Simulation summary

We ran revPBE on 4H-CSi (-2.4% biaxial strain in (0001), no Poisson relaxation) and found that its calculated band gap is 2.1 eV. Experimentally, unstrained CSi (4H, P63mc) has a band gap of 3.26 eV (indirect).